DFT results

RhSi [Pnma], Ta migration by the vacancy mechanism, on Rh's site, paired with a vacancy of Rh, axes b < a < c / PBEsol on r²SCAN geometries (remark: not checked against measurements; may not be converged with the cell's size) / binding energy of the solute–vacancy pair (positive values mean binding) 0.38 eV
V2AlC [P63/mmc], vacancy-assisted Mo migration, on the Al sublattice, in a pair with one Al vacancy / optB86b-vdW on r²SCAN geometries (remark: not checked against measurements) / binding energy of the solute–vacancy pair (positive values mean binding) -0.03 eV
W2C [P-31m], vacancy-assisted Bi migration, on the W sublattice, in a pair with one W vacancy / optB86b-vdW on r²SCAN geometries (remark: not checked against measurements; the host rearranges differently round the pair and the lone vacancy) / binding energy of the solute–vacancy pair (positive values mean binding) 2.33 eV
OsAl [Pm-3m], vacancy-assisted Si migration, on the Al sublattice, in a pair with one Al vacancy / r2SCAN (remark: not checked against measurements; in the lowest pair an atom of Os has filled the Al vacancy and left its own site empty) / binding energy of the solute–vacancy pair (positive values mean binding) -0.01 eV
HfC [Fm-3m], vacancy-assisted Y migration, on the Hf sublattice, in a pair with one Hf vacancy / PBEsol on r²SCAN geometries (remark: not checked against measurements) / binding energy of the solute–vacancy pair (positive values mean binding) 0.81 eV
WSi2 [I4/mmm], vacancy-assisted Y migration, on the W sublattice, in a pair with one W vacancy / optB86b-vdW on r²SCAN geometries (remark: not checked against measurements; may not be converged with the cell's size) / binding energy of the solute–vacancy pair (positive values mean binding) 0.26 eV
IrSi [Pnma], Ag migration by the vacancy mechanism, on Si's site, paired with a vacancy of Si, axes b < a < c / r2SCAN (remark: not checked against measurements) / binding energy of the solute–vacancy pair (positive values mean binding) 0.56 eV
IrAl [Pm-3m], vacancy-assisted Ni migration, on the Ir sublattice, in a pair with one Ir vacancy / RPBE on r²SCAN geometries (remark: not checked against measurements; may not be converged with the cell's size) / binding energy of the solute–vacancy pair (positive values mean binding) -0.13 eV
Ti3SiC2 [P63/mmc], vacancy-assisted Ag migration, on the Si sublattice, in a pair with one Si vacancy / RPBE on r²SCAN geometries (remark: not checked against measurements) / binding energy of the solute–vacancy pair (positive values mean binding) -0.01 eV
PtAl2 [Fm-3m], vacancy-assisted Na migration, on the Al sublattice, in a pair with one Al vacancy / RPBE on r²SCAN geometries (remark: not checked against measurements) / binding energy of the solute–vacancy pair (positive values mean binding) 0.36 eV
Mo2C [Pbcn], vacancy-assisted Fe migration, Mo-site substitution plus Mo vacancy, a < c < b cell convention / r2SCAN (remark: not checked against measurements) / binding energy of the solute–vacancy pair (positive values mean binding) 0.21 eV
Ti2AlN [P63/mmc], vacancy-assisted Sn migration, on the Al sublattice, in a pair with one Al vacancy / RPBE on r²SCAN geometries (remark: not checked against measurements) / binding energy of the solute–vacancy pair (positive values mean binding) 0.26 eV
HfB2 [P6/mmm], vacancy-assisted Mo migration, on the Hf sublattice, in a pair with one Hf vacancy / PBEsol on r²SCAN geometries (remark: not checked against measurements; may not be converged with the cell's size) / binding energy of the solute–vacancy pair (positive values mean binding) 0.58 eV
ScAl [Pm-3m], vacancy-assisted Ag migration, on the Al sublattice, in a pair with one Al vacancy / optB86b-vdW on r²SCAN geometries (remark: not checked against measurements) / binding energy of the solute–vacancy pair (positive values mean binding) -0.02 eV
MoN [Pnma], vacancy-assisted Be migration, Mo-site substitution plus Mo vacancy, b < c < a cell convention / RPBE on r²SCAN geometries (remark: not checked against measurements; the perfect host can distort, which makes this less sure; a structure wasn't relaxed in its final electronic state) / binding energy of the solute–vacancy pair (positive values mean binding) 1.06 eV
NbC [Fm-3m], vacancy-assisted Be migration, on the C sublattice, in a pair with one C vacancy / RPBE on r²SCAN geometries (remark: not checked against measurements; the ideal crystal is unstable in this method) / binding energy of the solute–vacancy pair (positive values mean binding) -0.13 eV
Ni3Si [Pm-3m], vacancy-assisted Ag migration, on the Ni sublattice, in a pair with one Ni vacancy / optB86b-vdW on r²SCAN geometries (remark: not checked against measurements) / binding energy of the solute–vacancy pair (positive values mean binding) 0.33 eV
RhAl [Pm-3m], vacancy-assisted K migration, on the Rh sublattice, in a pair with one Rh vacancy / optB86b-vdW on r²SCAN geometries (remark: not checked against measurements; may not be converged with the cell's size) / binding energy of the solute–vacancy pair (positive values mean binding) 0.20 eV
NbN [P-6m2], vacancy-assisted Sn migration, on the Nb sublattice, in a pair with one Nb vacancy / r2SCAN (remark: not checked against measurements) / binding energy of the solute–vacancy pair (positive values mean binding) 0.35 eV
TiC [Fm-3m], vacancy-assisted Li migration, on the Ti sublattice, in a pair with one Ti vacancy / RPBE on r²SCAN geometries (remark: not checked against measurements) / binding energy of the solute–vacancy pair (positive values mean binding) 1.45 eV
NbSi2 [P6222], Ca migration by the vacancy mechanism, on Si's site, paired with a vacancy of Si / RPBE on r²SCAN geometries (remark: not checked against measurements) / binding energy of the solute–vacancy pair (positive values mean binding) 1.36 eV
Pd2Si [P-62m], Y migration by the vacancy mechanism, on Pd's site, paired with a vacancy of Pd / r2SCAN (remark: not checked against measurements) / binding energy of the solute–vacancy pair (positive values mean binding) 0.13 eV
ZrC [Fm-3m], vacancy-assisted Si migration, on the C sublattice, in a pair with one C vacancy / PBEsol on r²SCAN geometries (remark: not checked against measurements) / binding energy of the solute–vacancy pair (positive values mean binding) 0.13 eV
Ti2CN [I41/amd], vacancy-assisted Sn migration, ordered-alloy cell, substitutional defect at Ti as a complex with a Ti monovacancy / r2SCAN (remark: not checked against measurements) / binding energy of the solute–vacancy pair (positive values mean binding) 0.31 eV
TiB2 [P6/mmm], vacancy-assisted Bi migration, on the Ti sublattice, in a pair with one Ti vacancy / optB86b-vdW on r²SCAN geometries (remark: not checked against measurements; may not be converged with the cell's size) / binding energy of the solute–vacancy pair (positive values mean binding) 0.78 eV
Mo3Si [Pm-3n], Sn migration by the vacancy mechanism, on Mo's site, paired with a vacancy of Mo / r2SCAN (remark: not checked against measurements) / binding energy of the solute–vacancy pair (positive values mean binding) 1.59 eV
Ta2AlC [P63/mmc], vacancy-assisted La migration, on the Al sublattice, in a pair with one Al vacancy / PBEsol on r²SCAN geometries (remark: not checked against measurements; the host rearranges differently round the pair and the lone vacancy; in the lowest pair an atom of Ta has filled the Al vacancy and left its own site empty) / binding energy of the solute–vacancy pair (positive values mean binding) 0.71 eV
TiAlN2 [I41/amd], Be migration by the vacancy mechanism, an ordered alloy, on N's site, paired with a vacancy of N / optB86b-vdW on r²SCAN geometries (remark: not checked against measurements) / binding energy of the solute–vacancy pair (positive values mean binding) 0.52 eV
NiAl [Pm-3m], vacancy-assisted Os migration, initial configuration Os on Al site plus V(Al), ground-state pair has Os shifted to the Ni site / PBEsol on r²SCAN geometries (remark: not checked against measurements; a lower, disordered structure isn't counted) / binding energy of the solute–vacancy pair (positive values mean binding) 0.18 eV
HfN [Fm-3m], vacancy-assisted Ir migration, on the Hf sublattice, in a pair with one Hf vacancy / r2SCAN (remark: not checked against measurements) / binding energy of the solute–vacancy pair (positive values mean binding) 0.07 eV
Ni2Al3 [P-3m1], vacancy-assisted Ga migration, on the Al sublattice, in a pair with one Al vacancy / r2SCAN (remark: not checked against measurements) / binding energy of the solute–vacancy pair (positive values mean binding) 0.09 eV
TiSi [Pnma], Ru migration by the vacancy mechanism, on Ti's site, paired with a vacancy of Ti, axes b < c < a / optB86b-vdW on r²SCAN geometries (remark: not checked against measurements) / binding energy of the solute–vacancy pair (positive values mean binding) 0.47 eV